Calculations on one Bi atom on free-standing monolayer 1H-MoSe2 with O in place of one Se of the upper face (where it lands from below) with r2SCAN+rVV10 (remark: this method missed its lab check) yield a Δz from the sheet mid-plane (positive upward) of -4.70 Å.

With r2SCAN, we obtain for a Zn atom (with a share of the trapped electrons; neighbours O at 1.97, 2.00 and 2.03 Å; nearest metal Ga at 2.37 Å; 2.61 Å from the defect) at interstitial H (charge -1; as a hydroxyl; nearest metals Zn at 2.4 Å, Zn at 2.5 Å, Zn at 2.6 Å, Zn at 2.6 Å and Ga at 3.2 Å) in amorphous oxide of Ga and Zn in the atomic ratio 1:2 (remark: a learned potential made the glass; metals trap two of the electrons, and in HSE06 such forms are almost never as stable as charge +1; includes a lasting rearrangement of the glass) a number of s electrons gained within the atom's sphere on introducing the defect of 0.08.

Calculations on sphalerite-type ZnO with Al occupying 8.33% of the cation sublattice and compensating vacancies occupying 4.17% of it (0 GPa, Zn42Al4O48 quasirandom supercell, single configuration) with r2SCAN+rVV10 yield a volume/cation of 23.04 Å^3.

Calculations on a free-standing (010) film of 8 cation layers cut from polar orthorhombic (Pca21) Hf0.5Zr0.5O2 (polar axis c, Hf and Zr in alternate planes, with 2 H2O taken up on each face per 27 Å² cell) with HSE06 on r2SCAN+rVV10 geometries (remark: not checked against measurements; sensitive to the arrangement of H) yield a ΔIP vs. bare film (bulk VBM reference, mean of both surfaces) of -0.44 eV.